Calculated properties

Within harmonic transition-state theory on RPBE//rev-vdW-DF2, RuHCl(CO)3(ads) → RuCl(CO)3(ads) + H(ads) on the Ru(0001) surface (remark: a ligand is bound by another atom than usual) is found to have a log10 of the forward rate constant in s⁻¹ (200 °C) of 13.0, a log10 of the forward rate constant in s⁻¹ (300 °C) of 13.1 and a log10 of the forward rate constant in s⁻¹ (400 °C) of 13.1. PH2(ads) → PH(ads) + H(ads) on Si-terminated CoSi2(111) was studied in harmonic transition-state theory on rev-vdW-DF2 (remark: this method missed its lab check on barriers; the barrier may be too low, as DFT didn't follow the whole path), where its log10 of the forward rate constant in s⁻¹ (200 °C) equals 8.6, its log10 of the forward rate constant in s⁻¹ (300 °C) equals 9.4, its log10 of the forward rate constant in s⁻¹ (400 °C) equals 10.0 and its log10 of the backward rate constant in s⁻¹ (300 °C, per site at unit coverages) equals 7.1. Within harmonic transition-state theory on rev-vdW-DF2, SiI* → I* + Si* on the Si-terminated (10-12) surface of TaSi2 (remark: this method missed its lab check on barriers; the saddle is mainly another motion than the bond's breaking) is found to have a log10 of the forward rate constant in s⁻¹ (200 °C) of 7.6, a log10 of the forward rate constant in s⁻¹ (300 °C) of 8.4 and a log10 of the forward rate constant in s⁻¹ (400 °C) of 9.0. Within harmonic transition-state theory on RPBE//rev-vdW-DF2, AlBrI3(ads) → AlBrI2(ads) + I(ads) on Al-terminated Al3Ti(110) is found to have a log10 of the forward rate constant in s⁻¹ (200 °C) of 5.0, a log10 of the forward rate constant in s⁻¹ (300 °C) of 6.3, a log10 of the forward rate constant in s⁻¹ (400 °C) of 7.3 and a log10 of the backward rate constant in s⁻¹ (300 °C, per site at unit coverages) of -1.0.